Calculated properties

We ran LAK on hexagonal Pd3B [P6322] and found that its density of states N(E) averaged over approximately E_F ± 0.4 eV is 0.337 states/eV per atom.

We ran PBEsol on triclinic Cu4Ge2S2Te3Se [P1] and found that its mean atomic volume is 22.5 Å^3/atom.

When triclinic ZnTiO3 [P-1] is calculated with HSE06, the computed bandgap is 5.09 eV. Experimentally, ZnTiO3 (R-3) has a band gap of 3.1 eV.

When fluorine at the oxygen position (site 2 of 4) in JBW-type SiO2 (1 in 24) is calculated with r2SCAN (remark: doubtful: the cell's symmetry or starting geometry may have kept it from a lower structure), the substitutional energy is 3.55 eV.

We ran LDA on a neutral scandium vacancy defect (next to 2 As, 1 Se and 3 Te) in monoclinic Sc6As2Te3Se [C2/m] (36-atom cell, from the pure elements) (remark: doubtful: it includes the strain energy of another functional's geometry) and found that its formation energy is 2.11 eV.

When a neutral Ni vacancy (next to 6 Ni and 6 Rh) in Rh3Ni5 [I-4m2] (32-atom cell, Rh-rich) is calculated with r2SCAN, the formation energy is 1.65 eV.

We ran r2SCAN on tetragonal Rb4Mg4BiAs3 [I4mm] and found that its formation energy per atom is -0.76 eV/atom.

When orthorhombic SrCuCo2F8 [Cmmm] is calculated with PBEsol, the density of states N(E) averaged over approximately E_F ± 0.4 eV is 0.704 states/eV per atom, the near-E_F spin polarization is -89.13 % and the largest local magnetic moment (spin contribution) is 2.660 μ_B.

When Al substituting for Pt in MgPtIn4 [I4/mcm] (1 in 4) is calculated with r2SCAN, the substitutional energy is 2.14 eV.

We ran PBEsol on zinc at the gallium position in tetragonal AuGaTe2 [I-42d] (1 in 8) and found that its computed ε(lowest unoccupied) − ε(highest occupied) is 0.000 eV.

When orthorhombic Y2MnFe3Ge4 [C222] is calculated with r2SCAN (remark: doubtful: it includes the strain energy of another functional's geometry), the formation energy per atom is -0.44 eV/atom.

We ran r2SCAN+SOC on rhombohedral IrCu3(11-20) [R-3m] (3.9 Å film) (remark: doubtful) and found that its density of states N(E) averaged over approximately E_F ± 0.2 eV is 0.790 states/eV per atom.

We ran r2SCAN on monoclinic InBNP(010) [Cm] (7.5 Å film) and found that its computed bandgap is 0.84 eV.

When a thin (100)-oriented layer of Sc5SiSe4 (about 9 Å thick ({310} on the underlying cubic axes)) is calculated with PBEsol, the vacuum work function is 3.22 eV.

We ran LMBJ on rhombohedral ScVCr2O6 [R3] and found that its largest local magnetic moment (spin contribution) is 2.719 μ_B.

We ran HSE06 on Y3Ru2In [P4/mmm] and found that its density of states N(E) averaged over approximately E_F ± 0.2 eV is 0.424 states/eV per atom.